Calculated properties

Li2ZnBrCl3 in Cm
functional: DFT-PBEsol
shear sound speed (polycrystalline): 1.598 km s⁻¹
Debye characteristic temperature from elastic data: 185.9 K

SrOsRuO6 in P312
functional: MACE-MPA-0 (machine-learned potential)
shear sound speed (polycrystalline): 2.295 km s⁻¹
Debye characteristic temperature from elastic data: 313.2 K

AuHg2BSe2S2 in Pmn21
functional: DFT (r2SCAN)
shear sound speed (polycrystalline): 1.537 km s⁻¹
Debye characteristic temperature from elastic data: 181.5 K

CdHg2TeSSe in P21
functional: Stillinger-Weber (force field)
shear sound speed (polycrystalline): 1.723 km s⁻¹
Debye characteristic temperature from elastic data: 187.7 K

Cs2CaI3Cl in Immm
functional: PET-MAD-S 1.6 (machine-learned potential)
shear sound speed (polycrystalline): 1.324 km s⁻¹
Debye characteristic temperature from elastic data: 122.3 K

HgZn3SeTe2S in Pm
functional: Stillinger-Weber (force field)
shear sound speed (polycrystalline): 2.113 km s⁻¹
Debye characteristic temperature from elastic data: 238.6 K

Mn3MoRu2 in P4/mmm
functional: DFT-PBEsol
remark: doubtful
shear sound speed (polycrystalline): 3.006 km s⁻¹
Debye characteristic temperature from elastic data: 427.6 K

LaAuOS in Cmme
functional: DFT (r2SCAN)
shear sound speed (polycrystalline): 2.044 km s⁻¹
Debye characteristic temperature from elastic data: 253.2 K

Ag2Zn2In2Se5S in P1
functional: SevenNet-0+D3(BJ) (machine-learned potential)
shear sound speed (polycrystalline): 1.399 km s⁻¹
Debye characteristic temperature from elastic data: 160.6 K

GaAlNAs in Pmn21
functional: DFT (r2SCAN)
shear sound speed (polycrystalline): 3.400 km s⁻¹
Debye characteristic temperature from elastic data: 446.1 K

ScPO4 in Cmmm
functional: DFT-PBEsol
shear sound speed (polycrystalline): 5.588 km s⁻¹
Debye characteristic temperature from elastic data: 873.0 K

Li3Ba2SrP3 in R32
functional: PET-OMat-S+D3(BJ) (machine-learned potential)
shear sound speed (polycrystalline): 2.628 km s⁻¹
Debye characteristic temperature from elastic data: 302.9 K

Cd3ZnS2Te2 in Pmm2
functional: DFT-PBEsol
shear sound speed (polycrystalline): 1.784 km s⁻¹
Debye characteristic temperature from elastic data: 197.7 K

Zr4C3O in Pm-3m
functional: DFT-PBEsol
shear sound speed (polycrystalline): 4.956 km s⁻¹
Debye characteristic temperature from elastic data: 703.7 K

GdGa3O6 in C2/m
functional: DFT-PBEsol
shear sound speed (polycrystalline): 3.106 km s⁻¹
Debye characteristic temperature from elastic data: 445.3 K

Sn3Si2 in Imm2
functional: DFT-PBEsol
shear sound speed (polycrystalline): 2.542 km s⁻¹
Debye characteristic temperature from elastic data: 276.1 K

Sc2Mn2NiRh3 in Fmmm
functional: SevenNet-0 (machine-learned potential)
shear sound speed (polycrystalline): 2.007 km s⁻¹
Debye characteristic temperature from elastic data: 271.8 K

Na3Li3TePo2 in Imm2
functional: PET-MAD-S 1.6 (machine-learned potential)
shear sound speed (polycrystalline): 1.583 km s⁻¹
Debye characteristic temperature from elastic data: 171.1 K

Au2SiS3 in Cc
functional: hybrid DFT (HSE06)
shear sound speed (polycrystalline): 1.434 km s⁻¹
Debye characteristic temperature from elastic data: 163.5 K

MoPd2 in Immm
functional: DFT-PBEsol
shear sound speed (polycrystalline): 3.116 km s⁻¹
Debye characteristic temperature from elastic data: 425.0 K

HfZr2Co3Zn3In3 in Imm2
functional: PET-OMat-S (machine-learned potential)
shear sound speed (polycrystalline): 2.082 km s⁻¹
Debye characteristic temperature from elastic data: 274.0 K

Nb4Ta3TiSi4 in C2/m
functional: DFT-PBEsol
shear sound speed (polycrystalline): 2.763 km s⁻¹
Debye characteristic temperature from elastic data: 365.3 K

LaZn in R-3m
functional: DFT-PBEsol
shear sound speed (polycrystalline): 2.050 km s⁻¹
Debye characteristic temperature from elastic data: 232.1 K

Zn4S2SeTe in Cm
functional: DFT (LDA)
shear sound speed (polycrystalline): 2.462 km s⁻¹
Debye characteristic temperature from elastic data: 294.8 K

CaCdF4 in P4/mmm
functional: DFT (r2SCAN)
shear sound speed (polycrystalline): 2.877 km s⁻¹
Debye characteristic temperature from elastic data: 404.9 K

Si3CSn2 in Imm2
functional: HSE03
shear sound speed (polycrystalline): 3.389 km s⁻¹
Debye characteristic temperature from elastic data: 409.2 K

HgZn3Te2S2 in Cm
functional: PET-OMAD-S (machine-learned potential)
shear sound speed (polycrystalline): 1.954 km s⁻¹
Debye characteristic temperature from elastic data: 223.2 K

TiTa2Mn3 in P4/mmm
functional: DFT-PBEsol
shear sound speed (polycrystalline): 2.890 km s⁻¹
Debye characteristic temperature from elastic data: 404.4 K

RbK3Na4S4 in I4mm
functional: MACE-MPA-0 (machine-learned potential)
shear sound speed (polycrystalline): 2.528 km s⁻¹
Debye characteristic temperature from elastic data: 278.9 K

KSnH in P21/m
functional: PBEsol+SOC
shear sound speed (polycrystalline): 1.710 km s⁻¹
Debye characteristic temperature from elastic data: 189.3 K

WPt2Cu in Pmmm
functional: DFT-PBEsol
shear sound speed (polycrystalline): 2.519 km s⁻¹
Debye characteristic temperature from elastic data: 346.3 K

GdPt5Al2 in I4/mmm
functional: hybrid DFT (HSE06)
shear sound speed (polycrystalline): 2.182 km s⁻¹
Debye characteristic temperature from elastic data: 289.6 K